DFT results

| formula | case | theory | remark | segregation energy relative to the film center (negative = favorable) [eV per Si] |
|---|---|---|---|---|
| vacuum-separated Hf₀.₅Zr₀.₅O₂ (101) slab containing 6 cation planes and constructed from the tetragonal structure (space group P42/nmc) | indexed on a 3.6 × 3.6 × 5.2 Å cell, Hf and Zr in alternate planes, 1×2 cell, bare, doped with 1 Si for Hf per 90 Å² cell, dopants in the second cation layer at the face with the lower vacuum level before doping | r2SCAN on r2SCAN+rVV10 geometries | the same calculation in r2SCAN+rVV10 missed its lab check | -0.170 |